Calculated properties

## CsCl-type RuSi (space group Pm-3m), r2SCAN structure
HSE results
ρ₀λ product (constant mean free path approximation): 17.2 ×10⁻¹⁶ Ω m²

## LaIn3 (space group Pm-3m), r2SCAN structure
LAK results
ρ₀λ product (constant mean free path approximation): 12.4 ×10⁻¹⁶ Ω m²